First-principles data

Q: What does r²SCAN give for CdPtO<sub>4</sub>H<sub>2</sub> in No. 12?
A: The formation energy from the elements is -0.98 eV per atom.

Measurements on Ag2Te (P21/c) find a formation enthalpy of -36 kJ/mol, or -0.124 eV/atom (298.15 K).
Task: estimate the r²SCAN+rVV10 result for Ag2Te in Fd-3m.
Answer: formation energy from the elements 0.09 eV per atom

When WO3 (P21/c) is measured, the formation enthalpy is -200.84 kcal/mol (298 K).
Task: estimate the r²SCAN result for WO<sub>3</sub> in No. 31.
Answer: formation energy from the elements -2.31 eV per atom

In experiments on Bi2TeSe2 (R-3m), the formation enthalpy is -128 kJ/mol.
Task: estimate the HSE06+D3 result for skippenite (Bi<sub>2</sub>TeSe<sub>2</sub>).
Answer: formation energy from the elements -0.34 eV per atom

Q: What does r²SCAN+rVV10 give for GeSi3C4 in P-43m?
A: The formation energy from the elements is -0.15 eV per atom.

Q: What does r²SCAN give for InZn<sub>3</sub>HgLiS<sub>6</sub> in No. 5?
A: The formation energy from the elements is -0.89 eV per atom.

Q: What does r²SCAN give for AlGaPt<sub>5</sub>Ni in No. 123?
A: The formation energy from the elements is -0.59 eV per atom.

Q: What does r²SCAN give for W<sub>3</sub>TiKSi<sub>8</sub>N<sub>16</sub> in No. 38?
A: The formation energy from the elements is -1.16 eV per atom.